First-principles data

SrPdPtGa2 [P4/nmm] was studied in DFT (r2SCAN), where its average volume per atom equals 19.8 Å³/atom.
PaPuS4 [P4/mmm] was studied in DFT (r2SCAN), where its average volume per atom equals 23.0 Å³/atom.
HfZr3W8 [R3m] was studied in DFT (r2SCAN), where its DOS at the Fermi level equals 0.40 per eV per atom.
Ti5AuGa4 [P4/mmm] was studied in DFT (r2SCAN), where its shear modulus G equals 74.5 GPa, its Young's modulus of elasticity equals 188 GPa, its Poisson's ratio equals 0.26, its density equals 7.56 g/cm³, its bulk modulus B equals 130 GPa and its Ranganathan–Ostoja-Starzewski anisotropy index equals 0.61.
Within DFT (r2SCAN), MoCoZn2 [P4mm] is found to have an avg. Im ε_inter for λ from 800 to 2500 nm of 29.
Ag2NiRhF8 [P2/m] was studied in hybrid DFT (HSE06), where its calculated band gap equals 0.20 eV.
C6H8BrN [Pnma] was studied in r2SCAN+rVV10, where its E_above_hull equals 161 meV per atom, its atomization energy per atom equals 4.60 eV atom⁻¹ and its density equals 1.76 g/cm³.
Within r2SCAN+rVV10, RbLiAc2S4 [Cmcm] is found to have an electron effective mass mn* (density of states) of 0.81 m₀, a Nc at 300 K of 1.8e+19 cm⁻³, an energy of the next conduction band above the lowest one of 0.00 eV, a hole effective mass mh* of 2.3 m₀, an effective hole mass for density of states calculations of 4.4 m₀ and an effective density of states at the valence band edge at 300 K of 2.3e+20 cm⁻³.
Within DFT (r2SCAN), La6RuIrPt2 [R3] is found to have a ⟨q_Bader⟩(La) of 1.25 e, a ⟨q_Bader⟩(Ru) of -1.83 e, a ⟨q_Bader⟩(Ir) of -1.97 e and a ⟨q_Bader⟩(Pt) of -1.85 e.
Mg8Ni2Rh [C2/m] was studied in DFT (r2SCAN) (remark: metallic, and in good metals electrons carry most of the heat), where its B/G ratio equals 2.50, its compressional wave velocity equals 5.24 km s⁻¹, its shear sound velocity equals 2.68 km s⁻¹, its mean sound velocity vm equals 3.00 km s⁻¹, its characteristic Debye temperature Θ equals 347 K and its κph,min equals 0.89 W/(m·K).
Within DFT (r2SCAN), Pd7Bi2 [P42/mnm] is found to have an imaginary part of the dielectric constant due to interband transitions at 3 eV of 11 and an imaginary part of the dielectric constant due to interband transitions at 5 eV of 7.7.
Within r2SCAN+U shifted to the HSE06 gap, Mn5Sb(PO4)6 [P1] is found to have a refractive index at 589 nm at 42° to the c axis of 1.76, a principal refractive index at 589 nm (4° from b) of 1.83 and a principal refractive index at 589 nm (30° from a) of 1.86.
La2Pd4PtGe3 [P-4m2] was studied in DFT (r2SCAN), where its real permittivity ε′ at 633 nm equals -3.2 and its imaginary part of the dielectric function at 633 nm equals 15.
Within DFT (r2SCAN), Sc2NbCrC3 [Cmcm] is found to have a C44 of 104 GPa, a C55 of 97.6 GPa and a C66 of 119 GPa.
Mn(O2)F4 [P-1] was studied in r2SCAN+rVV10, where its spin polarization of the current equals 100 %.
Within DFT (r2SCAN), CaZn2Ga2 [I4/mmm] is found to have a mean atoms-in-molecules (AIM) basin volume for Ca of 14.4 Å3, a mean atoms-in-molecules (AIM) basin volume for Zn of 17.9 Å3 and a mean atoms-in-molecules (AIM) basin volume for Ga of 22.0 Å3.